HSE06 run on ordered CdS0.6Se0.4 (space group No. 119), [001] axis strained uniaxially by +1% finished: lowest optical phonon at the zone centre (negative if imaginary) = 38.67 cm⁻¹
PBEsol run on CdNaPO4 (space group No. 82) finished: lowest optical phonon at the zone centre (negative if imaginary) = 102.3 cm⁻¹, mean electronic relative permittivity = 2.603, long-wavelength refractive index (mean over directions) = 1.613, birefringence (extraordinary less ordinary index) = 0.005
PET-MAD-S 1.6 (machine-learned potential) run on Pd4CuIn3 (space group P4/mmm) finished: lowest optical phonon at the zone centre (negative if imaginary) = 56.68 cm⁻¹
rVV10 run on Ru2SrO6 (space group No. 162) finished: lowest optical phonon at the zone centre (negative if imaginary) = 106.5 cm⁻¹
PBEsol run on Zr2TaSiC4 (space group P3m1), +1.5% biaxial strain in the (11-20) plane finished: lowest optical phonon at the zone centre (negative if imaginary) = 49.62 cm⁻¹
PBEsol run on Si3C (space group No. 44), biaxial ε∥ = -1.5%, (001) plane finished: lowest optical phonon at the zone centre (negative if imaginary) = 63.03 cm⁻¹
HSE06 run on InPd3 (space group No. 221), biaxial ε∥ = -0.75%, (111) plane finished: lowest optical phonon at the zone centre (negative if imaginary) = 118.5 cm⁻¹
r2SCAN run on In4PBi3 (space group P-43m), on the lattice of In4AsBi3 finished: lowest optical phonon at the zone centre (negative if imaginary) = 31.75 cm⁻¹